First-principles data

Q: What does PBEsol give for ScAlIn2O6 (Cm, #8)?
A: The ΔE_f is -2.39 eV/atom.

Task: estimate the PBE result for GaAlNP (P2221, #17).
Answer: ΔE_f -0.46 eV/atom

Q: What does BLYP give for Au2O3 (Fdd2, #43) (remark: doubtful: it includes the strain energy of another functional's geometry)?
A: The ΔE_f is 0.01 eV/atom.
As measured, Au2O3 (Fdd2) has a formation enthalpy of -13 kJ/mol, or -0.0269 eV/atom.

Q: What does rev-vdW-DF2 give for PbHg2Zn3Se6 (Cm, #8) (remark: doubtful: it includes the strain energy of another functional's geometry)?
A: The ΔE_f is -0.41 eV/atom.

Task: estimate the r2SCAN result for BaAu5 (P6/mmm).
Answer: ΔE_f -0.38 eV/atom

Task: estimate the PBE result for Ta2Nb4C3 (P-3m1).
Answer: ΔE_f -0.59 eV/atom

Q: What does PBE+rVV10L give for Nb3Mo4 (C2/m) (remark: doubtful: it includes the strain energy of another functional's geometry)?
A: The ΔE_f is -0.10 eV/atom.

Task: estimate the PBEsol result for Rh3CoNi2 (R32).
Answer: ΔE_f 0.07 eV/atom

Task: estimate the PBE+D3(BJ) result for GeSSe (P3m1, #156).
Answer: ΔE_f -0.24 eV/atom

Task: estimate the r²SCAN+D3(BJ) result for BiSb3STe3Se2 (Cm) (remark: doubtful: it includes the strain energy of another functional's geometry).
Answer: ΔE_f -0.16 eV/atom

Task: estimate the PBE+D3(BJ) result for a freestanding sheet of NbWS3Se (Cm, #8) (1 layer).
Answer: ΔE_f -0.86 eV/atom

Task: estimate the PBE result for La2Cu2Cd (Cmmm, #65).
Answer: ΔE_f -0.28 eV/atom

Task: estimate the r2SCAN result for Ti2NbTaAl8 (Cm, #8) (remark: doubtful: it includes the strain energy of another functional's geometry).
Answer: ΔE_f -0.42 eV/atom

Task: estimate the PET-OMat-S (machine-learned potential) result for ordered Sn0.25Si0.75C (P3m1, #156).
Answer: ΔE_f 0.13 eV/atom

Task: estimate the rev-vdW-DF2 result for NbWTe4 (P-6m2).
Answer: ΔE_f -0.24 eV/atom

Q: What does LAK give for TaNb2Sb (Ama2)?
A: The ΔE_f is -0.27 eV/atom.

Task: estimate the PBE+D3(BJ) result for a freestanding sheet of TiSn2S6 (C2/m, #12) (1 layer).
Answer: ΔE_f -0.70 eV/atom

Task: estimate the PBEsol result for Co2TaNb5S12 (P321, #150).
Answer: ΔE_f -1.14 eV/atom

Q: What does MACE-MPA-0 (machine-learned potential) give for Ba4Ru2TaNbO12 (I4/mmm)?
A: The ΔE_f is -2.50 eV/atom.

Task: estimate the r2SCAN result for TaMo3N4 (P-3m1, #164).
Answer: ΔE_f -0.63 eV/atom

Task: estimate the r2SCAN result for CuAg3I4 (P-43m, #215) (remark: doubtful: it includes the strain energy of another functional's geometry).
Answer: ΔE_f -0.37 eV/atom

Task: estimate the LDA result for ordered GeS0.25Se0.75 (Pmc21, #26).
Answer: ΔE_f -0.25 eV/atom

Q: What does r²SCAN+rVV10 give for Mg2Ir5NiB2 (P4/mbm) (remark: doubtful: it includes the strain energy of another functional's geometry)?
A: The ΔE_f is -0.40 eV/atom.

Q: What does SevenNet-l3i5+D3(BJ) (machine-learned potential) give for ordered SiSe0.5S1.5 (C2, #5)?
A: The ΔE_f is -0.66 eV/atom.

Q: What does SevenNet-0 (machine-learned potential) give for a freestanding sheet of ZrSnSe4 (P2/m, #10) (1 layer) (remark: doubtful: it includes the strain energy of another functional's geometry)?
A: The ΔE_f is -0.86 eV/atom.

Q: What does r2SCAN give for InGaAlAs3 (Imm2, #44) (remark: doubtful: it includes the strain energy of another functional's geometry)?
A: The ΔE_f is -0.48 eV/atom.

Task: estimate the MACE-MPA-0 (machine-learned potential) result for GeSn3Si2N8 (Pm).
Answer: ΔE_f -0.23 eV/atom

Q: What does LDA give for NbO (Pm-3m)?
A: The ΔE_f is -2.45 eV/atom.
Experimentally, NbO (Pm-3m) has a formation enthalpy of -419.7 kJ/mol, or -2.175 eV/atom (298 K).

Q: What does PBE give for rutile TiO2 (remark: doubtful: it includes the strain energy of another functional's geometry)?
A: The ΔE_f is -3.00 eV/atom.
When it is measured, the formation enthalpy is -912.7 kJ/mol (rutile, 298 K).

Q: What does r2SCAN give for D019 WIr3?
A: The ΔE_f is -0.36 eV/atom.

Q: What does vdW-DF-cx give for antifluorite Li2Te (remark: doubtful: it includes the strain energy of another functional's geometry)?
A: The ΔE_f is -1.04 eV/atom.
Experimentally, it has a formation enthalpy of -355.64 kJ/mol (298.15 K).

Q: What does SevenNet-l3i5+D3(BJ) (machine-learned potential) give for Hf2SnS2Se4 (Cm, #8)?
A: The ΔE_f is -1.09 eV/atom.